Calculated properties

With HSE06-D3(BJ)//r²SCAN+rVV10 with a CCSD(T) cluster correction, we obtain for the etch step H(g) → H (on the site's neighbour Si), with the surface's Si-Si parted (the first reaction of H• near the Si-Si chain bond of (*Si)(*SiH)2SiH) on Si(110) with a monolayer of H (one on each outermost Si atom) (periodic slab with a lateral area of 1.25 nm²) (remark: not checked against measurements) an energy of the product state with respect to the non-interacting reactants of -0.89 eV.
Calculations on the reaction Si-Si + H2S → Si-SH + H-Si of one molecule with one Si-Si bond in amorphous hydrogenated silicon with 10 at.% hydrogen content (simulated as H$_{12}$Si$_{108}$) (for a typical Si–Si bond of 2.41 Å, with 4 Si neighbors on the attacked atom and 4 on the leaving atom, whose other bonds make angles of 90°, 107° and 118° with this bond) with PBE0-D3(BJ) on r²SCAN+rVV10 geometries (remark: barely checked against measurements; a learned potential made the glass; probably about 0.2 eV too low, to judge by coupled cluster on molecules) yield an E$_{TS}$ − E(lowest state of the molecule beside the bond) of 1.29 eV.
Calculations on a $\mathrm{v_{N}}$-$\mathrm{Zn_{Al}}$ pair in wurtzite AlN [P6$_{3}$mc, hexagonal] (total spin moment of 0 μB in the 0 charge state and 1 μB in the -1 charge state) with DFT-HSE06 (remark: such values missed their lab check) yield a Franck–Condon shift d$_{FC}$ in charge state 0, from the geometry of charge state -1 of 0.88 eV, a Huang–Rhys factor in charge state 0, starting from the geometry of charge state -1 of 19, an effective phonon energy at charge 0, 0/-1 configuration coordinate of 40 meV, a Franck–Condon shift d$_{FC}$ in charge state -1, from the geometry of charge state 0 of 0.82 eV, a Huang–Rhys factor in charge state -1, starting from the geometry of charge state 0 of 17 and an effective phonon energy at charge -1, 0/-1 configuration coordinate of 41 meV.
With HISS, we obtain for the $\mathrm{W_{Si}}$ defect in zinc blende SiC (total spin moment of 1 μB in the +1 charge state and 2 μB in the 0 charge state) (remark: this method missed its lab check) an E(1+/0) - E$_{VBM}$ of 1.97 eV and an E$_{CBM}$ - E(1+/0) of 0.78 eV. In experiments on SiC (4H, P63mc), the defect level below the conduction band is 1.45 eV (for W, deep donor (+/0), approximate optical photoionization threshold, photo-induced absorption threshold).
With HSE06 on r²SCAN+rVV10 geometries, we obtain for 2H-MoS2 (P63/mmc) with Nb on 3.12% of the Mo sites (5.8×10²⁰ cm⁻³) (bulk layered crystal, periodic array of neutral dopants, at the undoped r2SCAN+rVV10 lattice, no spin-orbit coupling) (remark: not checked against measurements) a host-core-aligned shift of the valence band maximum (VBM) with doping of 0.117 eV, a spectral weight retained by the valence band edge of 97 %, a niobium character of the valence band edge of 2.6 %, a dopant-induced CB edge shift (host-core reference) of 0.027 eV, a Bloch character retained by the conduction band edge of 98 % and an atom-projected weight of Nb at the conduction band edge E$_{C}$ of 0.4 %.
Calculations on substitutional Er on the In site in ordered In0.25Al0.75P [P-43m, No. 215] (ordered alloy) with DFT-r2SCAN yield a Bader charge on Er for defect charge state q = 0 of 1.76 e.
With ωB97M-V/SMD//B3LYP-D4, we obtain for the aqueous cleavage of the Si-H bond of Si(SiH3)F2-H (a cluster model of silicon) by HF with H3O⁺ (3 further explicit waters, etchant at 1 mol/L, its parts already together, associative path) (remark: this method missed its lab check) a gas-phase electronic contribution to the activation free energy at 25 °C of 11.6 kJ/mol, a continuum solvation contribution to ΔG‡ at 25 °C of 0.4 kJ/mol, a zero-point vibrational energy (ZPVE) contribution to the Gibbs energy of activation at 25 °C of 4.1 kJ/mol, a thermal enthalpy term in the activation free energy at 25 °C of 1.7 kJ/mol and an entropic contribution (−TΔS‡) to the Gibbs free energy of activation at 25 °C of 48.8 kJ/mol.
With DD-RSH-CAM + a hydrogenic model with r²SCAN's band mass, we obtain for the $\mathrm{Zn_{Ga}}$ defect in Ga$_{7}$AlAs$_{8}$ [F$\bar{4}$3m, cubic] (site 24g of an ordered alloy, 4 As neighbours, ⟨d⟩ = 2.46 Å) (remark: spin-orbit coupling matters here, and is left out; this method missed its lab check) an E(0/1−) - E$_{VBM}$ of 0.04 eV and an E$_{CBM}$ - E(0/1−) of 1.67 eV.
With DFT-r2SCAN, we obtain for the $\mathrm{C_{O}}$ defect in corundum (Al$_{2}$O$_{3}$) (defect charge of +4) (remark: metastable, as the same atoms form a lower defect) a Bader charge of one O atom 1.7 Å from the defect center of -1.42 e, a Bader charge of one O atom 1.9 Å from the defect center of -1.42 e, a Bader charge of one Al atom 2.0 Å from the defect center of 2.48 e, a Bader charge of one Al atom 2.1 Å from the defect center of 2.49 e, a Bader charge of one Al atom 2.2 Å from the defect center of 2.49 e and a Bader charge of one O atom 2.3 Å from the defect center of -1.62 e.
With PBEsol on r²SCAN geometries, we obtain for gold diffusion by exchange with a vacancy in Mo$_{3}$Si [Pm$\bar{3}$n, cubic] (Mo-site substitutional–vacancy pair, vacancy also on the Mo site) (remark: the same calculation in r2SCAN missed its lab check; an upper bound) an activation energy of diffusion at a fixed vacancy concentration of 1.60 eV.
Calculations on an O vacancy with added 2 F (charge 0; 0.2 Å into the Si0.75Ge0.25 from the Si0.75Ge0.25/SiO2 interface at the channel's upper face; nearest its centre are Si at 1.0 Å, F at 1.4 Å and O at 1.7 Å) in a stack of HfO$_{2}$/SiO$_{2}$ on (001) Si$_{0.75}$Ge$_{0.25}$ coherently strained to silicon with PBEsol on HSE06 geometries (remark: atoms' shifts narrowly missed their lab check; one small model of the interface; the alloy is an ordered stand-in) yield an initial-state Si 2p binding energy shift due to the defect, for a single atom 5.3 Å from the defect centre of 0.01 eV.
With DFT-HSE06, we obtain for H interstitial near the Si(001) interface with HfSiO$_{4}$ (0.2 Å into the amorphous HfSiO4 from interface 1, the upper (001) face of Si against HfSiO4, bonded to 1 Hf + 1 Si at charge +1, bonded to 1 Si at charge -1, Fermi level at the VBM of Si, against H2 molecules) (remark: one site in one model; includes a wider rearrangement of the stack; not converged with the cell's size; not checked against measurements) a formation energy of the +1 charge state of -0.91 eV.
With transition-state theory on RPBE with PBEsol's prefactor, we obtain for an isolated Mg adatom at the B-type step (triangular microfacet) on Pt(111) (remark: the same calculation in r2SCAN+rVV10 missed its lab check on barriers) a k$_{terrace}$ per path for hopping (T = 25 °C) of 2.5e+10 s⁻¹ and a k$_{terrace}$ per path for hopping (T = 100 °C) of 6.6e+10 s⁻¹.
With harmonic transition-state theory on r²SCAN+rVV10//rev-vdW-DF2, we obtain for N(CH$_{3}$)$_{2}$(ad) → CH$_{3}$NCH$_{2}$(ad) + H(ad) on Co/Si-terminated CoSi(100) precovered with 12.8 × 10¹⁴ Si atoms/cm² (simulation cell of 1.17 nm² in the surface plane) (remark: the same calculation in rev-vdW-DF2 missed its lab check on clean surfaces' barriers; the barrier may be too high, as the path starts above the reactants' lowest state; the surface itself rearranges; the slab's lower magnetic state isn't used) a log10 k$_{f}$(200 °C) in s⁻¹ of -4.0, a log10 k$_{f}$(300 °C) in s⁻¹ of -0.9 and a log10 k$_{f}$(400 °C) in s⁻¹ of 1.2.
With DFT-HSE06, we obtain for Cu on Ge's site in diamond-cubic Ge [Fd-3m] (at the measured lattice, charge -2, spin 1/2, about Cs symmetry) (remark: probably depends on the cell's size; sensitive to the k-mesh) a total spin population on the Cu atoms of 0.17 electrons and a total spin population on the Ge atoms of 0.83 electrons.
With RPBE//rev-vdW-DF2, we obtain for breakdown of CH$_{3}$OH already adsorbed on iridium (100) into CH$_{3}$* and OH* an E$_{TS}$ − E$_{IS}$, with the adsorbed reactant as initial state of 1.69 eV and an E$_{a}$,app (from the gas-phase reactant) of 1.56 eV.
Calculations on the band of the bend of CH bonded to two C and Ru (mixed with the C-C stretch of CH bonded to two C and Ru; the 3rd highest in wavenumber of 6 such; 2 modes per cell) at the reacting site after the step O-H* + RuCpEt(CO)2 → O-Ru(C5H5)(CO)2* + C2H6 on Q³ α-cristobalite SiO$_{2}$(101) surface (4.9 SiOH nm⁻²) (lateral cell size 1.6 nm²) with rev-vdW-DF2 (remark: not checked against measurements; the product may have lower forms) yield an I$_{IR}$ per cell (E ⊥ surface) of 0.5 km/mol.
With DD-PBE0 on HSE06 geometries, we obtain for a $\mathrm{Ta_{Hf}}$-$\mathrm{Mg_{Hf}}$ pair in HfZrO$_{4}$ [Pc, monoclinic] (polar orthorhombic phase, Hf and Zr in alternate (001) planes, charge -2, spin 1/2, about C1 symmetry, nucleus: O with 1 Ta at 2.12 Å, 2 Zr at 2.15 to 2.23 Å and 1 Hf at 2.25 Å, 2.12 Å from the atom with the most spin) a ¹⁷O Fermi contact term of 1.13 MHz, an electron–nuclear dipolar coupling constant T for ¹⁷O (A∥ = A$_{iso}$ + 2T) of -3.46 MHz, a C$_{Q}$(¹⁷O) of 0.87 MHz and a Voronoi spin population of the atom of 0.040 electrons.
Calculations on the reaction Si-O + NH3 → Si-NH2 + H-O of one molecule with one Si-O bond in vitreous CaMgSi$_{2}$O$_{6}$ (at one 1.62 Å bond picked for a low transition state, with the attacked Si bonded to 4 O, and the leaving O to 1 Si, 2 Mg and 1 Ca at angles of 77°, 96° and 147° to the bond, in the product) with r²SCAN+rVV10 (remark: a learned potential made the glass; other bonds change too; the attacked bond doesn't fully break) yield a distance of the departing oxygen atom from the attacked silicon atom of 1.83 Å, an internuclear distance r between the attacked silicon and the nitrogen of the attacking molecule of 1.92 Å, a separation of the migrating hydrogen from the molecule-derived nitrogen of 2.26 Å and an O(leaving)–H(transferred) distance of 0.99 Å.
With PBEsol on rescaled RPBE geometries, we obtain for interstitial S in Co [Fm-3m] (ferromagnetic, under 1 bar each of H2S and H2, if no compound forms) (remark: not checked against measurements) a common logarithm of the equilibrium S-to-host atom ratio in solid solution at 100 °C of -24.9, a common logarithm of the equilibrium S-to-host atom ratio in solid solution at 400 °C of -15.1 and a common logarithm of the equilibrium S-to-host atom ratio in solid solution at 800 °C of -10.5.
Calculations on Ag on Ni's site in Ni2Al3 [P-3m1] with RPBE on r²SCAN geometries (remark: not checked against measurements) yield a dissolution energy of Ag with elemental bulk Ag and Ni as reference states of 1.68 eV.
With HSE06 on r²SCAN+rVV10 geometries, we obtain for a heterobilayer with PtSe$_{2}$ on top of polar CuBiP$_{2}$S$_{6}$ (√3×√3 on 1×1 cells, relative rotation 30°, lattice mismatch taken up by the polar layer, on switching its dipole from away from PtSe$_{2}$ to toward it) (remark: not checked against measurements) a valence-band offset shift Δ[E$_{v}$(PtSe$_{2}$) − E$_{v}$(polar layer)] of -0.286 eV and a change in the site-averaged electrostatic potential difference (PtSe$_{2}$ minus polar layer) of 0.380 V.
With DFT-PBEsol, we obtain for amorphous Rh50Ti50 (melt-quenched) (remark: a learned potential made the glass) a d$_{min}$(Rh–Rh) of 2.52 Å, a minimum Rh–Ti interatomic distance of 2.32 Å and a d$_{min}$(Ti–Ti) of 2.62 Å.
With harmonic transition-state theory on RPBE//rev-vdW-DF2, we obtain for the reaction Ti(CH3CH(CH3)O)4* → Ti(CH3CH(CH3)O)3(CH3C(CH3)O)* + H* on Si-terminated C54-TiSi2(111) precovered with 7.7 Cl per nm² (simulation cell of 1.82 nm² in the surface plane) (remark: the surface itself rearranges; an adsorbed state may be short-lived; the layer rearranges into a higher form than its reference, and a lower one may exist; may include a further rebuilding of the surface; may be too fast, as any rise to the separated fragments isn't counted; the reactant is unbound in this method, so this means little) a log10 k$_{f}$(200 °C) in s⁻¹ of -20.3, a log10 k$_{f}$(300 °C) in s⁻¹ of -15.0 and a log10 k$_{f}$(400 °C) in s⁻¹ of -11.3.